{"compound": "C + Sr system (two neutral atoms in free space)", "system": "lowest electronic state found, positive if the Sr end is positive", "method": "scalar-relativistic r2SCAN", "μ(R = 0.125 Å) [D]": 0.37, "μ(R = 0.15 Å) [D]": 0.24, "μ(R = 0.2 Å) [D]": 0.16, "μ(R = 0.25 Å) [D]": 0.25, "μ(R = 0.3 Å) [D]": -0.39, "μ(R = 0.35 Å) [D]": -0.35}
{"compound": "MgCp2 adsorbed on bare CoSi2(111), ending in a Si-Co-Si trilayer", "system": "coverage 0.91 per nm², intact", "method": "r2SCAN+rVV10", "remark": "partly dissociated, with a bond stretched by over 18%", "shortest bond length between an Mg atom of the adsorbate and an Si atom of the surface [Å]": 2.86, "shortest bond length between an Mg atom of the adsorbate and an Co atom of the surface [Å]": 2.52, "shortest bond length between an C atom of the adsorbate and an Co atom of the surface [Å]": 2.20, "shortest bond length between an C atom of the adsorbate and an Si atom of the surface [Å]": 2.08, "shortest bond length between an H atom of the adsorbate and an Co atom of the surface [Å]": 1.72, "largest-magnitude change in Mg-C bond length on adsorption (signed) [Å]": 1.193}
{"compound": "4H-SiC", "space_group": "P63mc", "system": "interstitial H, 4H polytype, charge +1", "method": "DFT (PBEsol)", "remark": "rough, as an atom is too loosely held to be harmonic; rough, as it relaxed to another structure than r2SCAN's; that move may be an artifact of one k-point; rough, as its distortion may be an artifact of one k-point", "smallest eigenvalue of the on-site force-constant matrix of H [eV/Å²]": 1.6, "H self-force constant in the principal direction of intermediate stiffness [eV/Å²]": 2.7, "on-site IFC of H (stiffest axis) [eV/Å²]": 21.6}
{"compound": "gaseous tris(acetylacetonato)rhodium (Rh(acac)3)", "system": "C atom (bonded to O and 2 C; one of 6 alike), isolated molecule", "method": "PBEsol ΔSCF on r2SCAN+rVV10 geometries", "remark": "its lab check passed, but lacked some of these elements", "vacuum-referenced C 1s core-level binding energy calibrated against one experimental peak [eV]": 291.62, "carbon 1s core-electron binding energy shift (ΔCEBE) from C bonded to 4 H in gaseous CH₄ [eV]": 0.78}
{"compound": "periclase (MgO)", "system": "Zr atom occupying a Mg lattice site, charge +2, no free-carrier scattering, 1e20 defects/cm³", "method": "HSE06 (partly with r2SCAN force constants) + T-matrix and Boltzmann transport", "remark": "the same calculation in r2SCAN missed its lab check on dopants that give free carriers; the defect's scattering is probably a little low", "lattice thermal conductivity at 300 K with defect scattering from force-constant changes only [W m-1 K-1]": 46.3}
{"compound": "diamond cubic Si", "system": "complex of substitutional As and C in an interstitial position, charge -1, atom: As with 1 C at 1.88 Å and 3 Si at 2.33 to 2.74 Å, part of the defect", "method": "HSE06 ΔSCF on r2SCAN geometries", "remark": "such values missed their lab check; one k-point can split like atoms by about 0.3 eV", "ΔEB(As 3d) relative to As_Si (q = +1) [eV]": -1.87}
{"compound": "InGaZnO₄ with an amorphous structure", "system": "O atom (bonded to 2 In, 1 Ga and 1 Zn; 3.87 Å from the defect) at an O vacancy holding one H (charge -1; as H on metal; the missing O was bonded to 2 Ga and 2 Zn; nearest metals Zn at 2.0 Å, Ga at 2.0 Å, Zn at 2.0 Å, Ga at 2.4 Å and Zn at 3.3 Å)", "method": "DFT (r2SCAN)", "remark": "not checked against measurements; a learned potential made the glass; metals trap two of the electrons, and in HSE06 such forms are almost never as stable as charge +1; without the cell's charged background, about 0.2 eV higher per unit of positive charge; with the core hole its sign may differ", "O 1s BE shift (initial state only) vs. mean O BE of the defect-free film [eV]": 0.14, "ΔEB(O 1s, initial state) with respect to the same site in the defect-free cell [eV]": 0.03}
{"compound": "hexane adsorbed on α-cristobalite SiO2(101) with 4.9 single silanols per nm²", "system": "coverage 0.61 per nm², intact", "method": "ωB97M-V//r2SCAN+rVV10", "remark": "the same calculation in r2SCAN+rVV10 missed its lab check", "binding energy to the surface (negative if bound) [eV]": -0.54}